Simulation summary

HfZrO4 (Pc), Al on Hf's site next to F on O's site, polar orthorhombic phase, Hf and Zr in alternate (001) planes, charge +1, spin 1/2, on the O site with 2 Hf and 1 Zr at a mean 2.11 Å, about C1 symmetry, nucleus: Hf with 7 O at 2.01 to 2.46 Å, 2.46 Å from the atom with the most spin by HSE (remark: a lower, rearranged state exists; the isotropic part lacks core polarization) -> isotropic ¹⁷⁷Hf hyperfine coupling a -8.60 MHz, axial ¹⁷⁷Hf hyperfine coupling b (A∥ = a + 2b) -0.62 MHz
nickel monosilicide (Pnma), suspended (100)-oriented film, 1.28 nm in thickness,, 20 atomic layers, both faces Si-terminated and cut 0.87 Å above the next Ni layer, with 5.4 O atoms/nm² adsorbed in an ordered layer on the top face by PBEsol on rescaled r2SCAN geometries -> density of states at the Fermi level (per atom of the conductor) 0.312 states/(eV atom)
ZnTe (F-43m), N on Te's site, charge -1, no free-carrier scattering, 1e20 defects/cm³ by PBEsol (partly with r2SCAN force constants) + T-matrix and Boltzmann transport (remark: the same calculation in r2SCAN missed its lab check on dopants that give free carriers; the defect's scattering is probably a little low) -> mean phonon-defect scattering rate from the force-constant change alone (0.5 THz) 0.064 ns⁻¹, mean phonon-defect scattering rate from the force-constant change alone (1 THz) 2.5 ns⁻¹, mean phonon-defect scattering rate from the force-constant change alone (1.5 THz) 34 ns⁻¹, mean phonon-defect scattering rate from the force-constant change alone (2 THz) 81 ns⁻¹
ScF3(100) at its fivefold site, reaction Sc(NMe3)2* + 3 F* → Sc vacancy + ScF3(NMe3)2(g) at a top Sc atom (originally bonded to 5 F), 1.62 nm² cell by ωB97M-V//r2SCAN+rVV10 (remark: not checked against measurements; a state may be metastable; includes a rearrangement of the surface; the vacancy's form may be peculiar to r2SCAN+rVV10) -> desorption energy of the etch product 3.84 eV
amorphous ternary oxide containing gallium and zinc in a mole ratio of 5 to 1, O atom (bonded to 2 Ga and 1 Zn; 3.19 Å from the defect) at interstitial H (charge -1; as H on metal; nearest metals Zn at 1.6 Å, Ga at 1.7 Å, Ga at 3.0 Å, Ga at 3.1 Å and Ga at 3.6 Å) by r²SCAN (remark: such values missed their lab check; a learned potential made the glass; usually not the lowest form at this charge) -> quadrupole coupling C_Q of ¹⁷O 5.93 MHz, field-gradient asymmetry η 0.69
chlorinated rutile TiO2(110), with 2.6 terminal Cl and 2.6 bridging Cl per nm², C atom (bonded to 3 H and C) of intact adsorbed EtSH, coverage 0.87 per nm² by r2SCAN ΔSCF on r2SCAN+rVV10 geometries (remark: its lab check passed, but had no case like this) -> core-level C 1s binding energy (from the vacuum level of the adsorbate-free surface, calibrated to one measured line) 290.68 eV
bare silicon (100) with p(2×2) dimer buckling, one impact of a neutral 50 eV Kr atom, incident along the normal, aimed at a point 0.1 Å from the highest Si atom, on a line that passes 0.10 Å from Si at the top and 1.82 Å from Si 1.4 Å below the top, slab at 0 K by r2SCAN molecular dynamics (remark: not checked against measurements; the slab is thin for this impact; not converged with the k-mesh; one trajectory, not a mean) -> relaxed depth of the Kr that stays (below the host's highest atom, negative above it) 3.9 Å, distance from the Kr that stays to the nearest Si atom (after relaxing) 2.75 Å, number of the slab's bonds left broken (between the atoms that remain, after relaxing) 11, number of new bonds in the slab (between the atoms that remain, after relaxing) 20
α-cristobalite SiO2(101) with 4.9 × 10¹⁴ NH2 cm⁻², etch step (*O)SiF3 + HF(g) + H2O(g) → *OH + H2O(g) + SiF4(g) (HF breaking the last Si-O back bond, with H2O as the proton's relay; once the site has reacted with 2 HF), 1.63 nm² cell by HSE06-D3(BJ)//r2SCAN+rVV10 with a ωB97M-V cluster correction (remark: r2SCAN+rVV10 missed its lab check on barriers; a higher saddle may lie on the way; a lower path may exist; the saddle covers only a later part of the step; the saddle covers only part of the step; the surface is metastable, as it has a lower form) -> reverse barrier (from the adsorbed products) 0.42 eV
scandium trialuminide (Pm-3m), W_Sc at the (111) APB, with a shift of 1/2[1-10], relative to its site in the bulk by r2SCAN (VASP) (remark: not checked against measurements; the reference site may not be converged) -> site energy (1.2 Å from the fault's middle, beside 11 Al and 1 Sc) -0.890 eV, site energy (3.5 Å from the fault's middle, beside 12 Al) -0.170 eV, site energy (5.9 Å from the fault's middle, beside 12 Al) 0.058 eV, site energy (8.3 Å from the fault's middle, beside 12 Al) -0.069 eV
gaseous P(vinyl), name: vinylphosphorus by G0W0@ωB97X-D3(BJ)//ωB97X-D3(BJ) -> binding energy of occupied level 1 (counted from the highest, with levels of like energy grouped) 9.6 eV, binding energy of occupied level 2 (counted from the highest, with levels of like energy grouped) 10.2 eV, binding energy of occupied level 3 (counted from the highest, with levels of like energy grouped) 11.5 eV, binding energy of occupied level 4 (counted from the highest, with levels of like energy grouped) 14.7 eV, binding energy of occupied level 5 (counted from the highest, with levels of like energy grouped) 15.2 eV, binding energy of occupied level 6 (counted from the highest, with levels of like energy grouped) 18.0 eV
a-Ga2O3, Ga atom (neighbours O at 1.89, 1.90 and 1.93 Å; nearest metal Ga at 2.99 Å; 2.29 Å from the defect) with the most spin in its sphere at an O vacancy holding one H (charge 0; as H on metal; the missing O was bonded to 4 Ga; nearest metals Ga at 1.7 Å, Ga at 2.2 Å, Ga at 2.2 Å, Ga at 2.3 Å and Ga at 3.4 Å) by HSE06 on r2SCAN geometries (remark: a learned potential made the glass; this form is never the stable one in HSE06) -> net s spin on the atom (in its PAW sphere) 0.251 electrons, net p spin on the atom (in its PAW sphere) 0.118 electrons, net d spin on the atom (in its PAW sphere) -0.002 electrons
aqueous equilibrium [Ba(H2O)9]²⁺ + C10H12N2O8⁴⁻ ⇌ [Ba(C10H12N2O8)(H2O)2]²⁻ + 7 H2O, ligand, in any protonation state: ethylenediaminetetraacetate by PBE0-D3(BJ)/SMD//B3LYP-D4 with no outer waters (remark: the same calculation in ωB97M-V/SMD missed its lab check; the method's mean absolute error on like measurements is 10.0 log units) -> log10 of the binding constant at 25 °C 26.0
Zr (P63/mmc), interstitial B, most stable site, B next to 6 Zr, B taken from α-rhombohedral B by RPBE on rescaled r2SCAN geometries (remark: the same calculation in r2SCAN missed its lab check on heats of solution) -> solution energy (without zero-point energy) -0.58 eV
adsorbed CH3CHCHC on θ-CuAl2(101) with mixed Al/Cu termination by rev-vdW-DF2 (remark: this method missed its lab check) -> formation energy (against CH4(g) and H2(g)) 4.31 eV
gas-phase oxidative addition MoHCp(CO)2 + H2O → MoH2Cp(OH)(CO)2 by PW6B95-D3(BJ)//ωB97X-D3(BJ) (remark: the same calculation in ωB97M-V missed its lab check on transition metals' reaction enthalpies) -> reaction enthalpy at 298 K -28.6 kJ/mol
monoclinic hafnium(IV) oxide (P21/c), hydrogen-vacancy pair (H_{i}–V_{O}), on the O site with 3 Hf neighbours at a mean 2.08 Å, net spin 0 μB at charge +3 and 1 μB at charge +2 by HISS (remark: one charge is never the lowest (negative U); the pair isn't bound at some charges; the host also self-traps holes; such values missed their lab check) -> emission width at 0 K (hole capture at charge +2) 0.53 eV
non-crystalline In–Ga–Zn oxide with [In]:[Ga]:[Zn] = 1:4:1, In atom (bonded to 4 O and 1 H; to 6 O without the defect; 1.95 Å from the defect) at an O vacancy holding one H (charge +1; as H on metal; the missing O was bonded to 1 In, 1 Ga and 1 Zn; nearest metals Ga at 1.9 Å, In at 2.2 Å, Zn at 2.2 Å, Ga at 3.4 Å and Ga at 3.6 Å) by HSE06 on r2SCAN geometries (remark: such values missed their lab check, which had only other elements; a learned potential made the glass) -> quadrupole coupling C_Q of ¹¹⁵In -216 MHz
amorphous ternary oxide containing gallium and zinc in a mole ratio of 1 to 2, Zn atom (bonded to 4 O at 1.90 to 2.08 Å), defect-free, quenched sample 3 by LAK on r2SCAN geometries (remark: such values missed their lab check; a learned potential made the glass) -> quadrupole coupling C_Q of ⁶⁷Zn -22.1 MHz
amorphous ternary oxide containing gallium and zinc in a mole ratio of 1 to 1, Ga atom (neighbours O at 1.86, 1.87 and 2.06 Å; nearest metal Ga at 3.01 Å; 1.84 Å from the defect) with the most spin in its sphere at an O vacancy holding one H (charge 0; as H on metal; the missing O was bonded to 2 Ga and 1 Zn; nearest metals Ga at 1.8 Å, Ga at 1.8 Å, Ga at 3.5 Å, Zn at 3.6 Å and Zn at 3.6 Å) by r²SCAN (remark: not checked against measurements; a learned potential made the glass; this method's Ga and In couplings were 30 to 70% too small in two measured radicals; the isotropic part lacks core polarization; this form is never the stable one in HSE06) -> isotropic ⁶⁹Ga hyperfine coupling 4256 MHz, principal ⁶⁹Ga hyperfine value (smallest in size) 4189 MHz, principal ⁶⁹Ga hyperfine value (middle in size) 4192 MHz, principal ⁶⁹Ga hyperfine value (largest in size) 4387 MHz
TS2 (Si–N hydrolysis assisted by H3PO4, Si nitride model cluster Si(OH)3-NHSi(NH2)3, aqueous phase), 3 further explicit waters, etchant at 1 mol/L, associative path; at this point: H transfer by ωB97M-V/SMD//B3LYP-D4 -> Si-N Wiberg bond order (bond to the leaving group) 0.70, intrinsic atomic orbital charge on the central Si 1.83 e, intrinsic atomic orbital charge on the leaving N -1.19 e
clean Ge(001)-2×1, reaction GeH3SiH3(g) → GeH2SiH3* + H* (dissociative adsorption) at the two atoms of one dimer (bare Ge and bare Ge), 2.56 nm² cell by rev-vdW-DF2//r2SCAN+rVV10 (remark: r2SCAN+rVV10 missed its lab check on barriers) -> activation barrier (from the adsorbed state) 0.61 eV, transition-state energy (relative to the separated reactants) 0.10 eV, reverse barrier 1.65 eV, overall barrier (largest rise from any state to a later one) 0.61 eV
wurtzite AlN (P63mc), vanadium (V, which isn't a vacancy) on Al's site, charge 0, spin 1, about C3v symmetry, nucleus: Al with 4 N at 1.88 to 1.90 Å, 3.12 Å from the atom with the most spin, mean of 3 alike by PBEsol on HSE06 geometries -> quadrupole coupling eQVzz/h of ²⁷Al 1.89 MHz, net spin on the atom (in its Voronoi cell) 0.010 electrons
ZnInGaO4 (R3m), Be on Zn's site, ordered model, neutral by HSE06 (partly with r2SCAN force constants) + T-matrix (remark: not checked against measurements; the real, disordered material conducts heat much less well) -> lowest resonant phonon-scattering frequency (sharp or broad, from the scattering phase shifts) 3.1 THz
amorphous Al3O3N, reaction Al-N + H2 → Al-H + H-N of one molecule with one Al-N bond, at one 1.92 Å bond picked for a low transition state, with the attacked Al bonded to 1 O and 3 N, and the leaving N to 4 Al at angles of 101°, 106° and 133° to the bond by r2SCAN+rVV10 (remark: a learned potential made the glass; other bonds change too) -> zero-point correction to the transition-state energy (relative to the free gas and the empty glass) 0.16 eV, zero-point correction to the reaction energy (from the free gas and the empty glass) 0.26 eV
MgSe4Zn3 (P-43m), cobalt interstitial, an ordered alloy by r2SCAN with HSE06 band edges (remark: a lower state may be missing; a further charge may be stable) -> highest stable charge 2 e, lowest stable charge 0.00 e
gas-phase ligand-exchange reaction TaHF4 + BH3 → TaH2F3 + BH2F by ωB97M-V//ωB97X-D3(BJ) (remark: not checked against measurements) -> reaction enthalpy at 298 K 36.1 kJ/mol, Gibbs energy of reaction at 100 °C and 1 bar 30.9 kJ/mol, Gibbs energy of reaction at 200 °C and 1 bar 29.6 kJ/mol, Gibbs energy of reaction at 300 °C and 1 bar 28.5 kJ/mol, Gibbs energy of reaction at 400 °C and 1 bar 27.5 kJ/mol
clean Mo(110) surface, band of the umbrella of CH3 bonded to Ga and Mo (one mode per cell) at the reacting site after the step GaMe3 → GaMe2* + Me*, 1.1 nm² cell by GGA-PBEsol (remark: not checked against measurements; the product may have lower forms) -> infrared intensity (per cell, field normal to the surface) 0.3 km/mol
a-In2O3, O atom (bonded to 4 In; 3.07 Å from the defect) at an O vacancy (charge +2; the missing O was bonded to 4 In; nearest metals In at 2.1 Å, In at 2.1 Å, In at 2.6 Å, In at 3.0 Å and In at 3.5 Å) by HSE06 on r2SCAN geometries (remark: such values missed their lab check; a learned potential made the glass) -> quadrupole coupling C_Q of ¹⁷O 1.99 MHz
adsorbate-free wurtzite-structure ZnO(10-10), ordered monolayer of the amine C18H39N (R-NH2 → RNH2*, R = octadecyl), 3.98 molecules per nm², 2 per cell by rev-vdW-DF2 (remark: this kind of calculation missed its lab check; such changes were mostly too negative) -> change in work function on coating (the step in the vacuum level, with no band bending) -2.45 eV
zinc-blende gallium monophosphide, vacancy-nitrogen pair (V_{P}–N_{P}), charge +3, Cs symmetry by r²SCAN -> bond length N-Ga (the shortest at the defect, 64-site cell, one k-point) 1.952 Å, net spin moment 0 μB
zinc-blende aluminium arsenide (F-43m), oxygen-beryllium pair (O_{As}–Be_{Al}), charge 0, C3v symmetry, local vibrational mode: the 7th highest of 7, 2-fold degenerate, in a phonon gap by r²SCAN (remark: its lab check passed, but had no case like this) -> isotope shift of the harmonic wavenumber (¹⁸O in place of ¹⁶O at the defect's O) -2.0 cm-1
Ir-substituted IrSi(011) (Si-terminated, one Si → Ir, site depth 1.5 Å), axes b < a < c by RPBE on rescaled rev-vdW-DF2 geometries (remark: the same calculation in rev-vdW-DF2 missed its lab check on pure metals; a whole plane shifted sideways, so it may depend on the slab's size) -> substitution energy (Ir taken from solid Ir, Si returned to solid Si) 2.58 eV